## Cd₆ZnSe₃Te₄ (space group R3m)
SevenNet-l3i5+D3(BJ) (machine-learned potential) results
bulk modulus: 43 GPa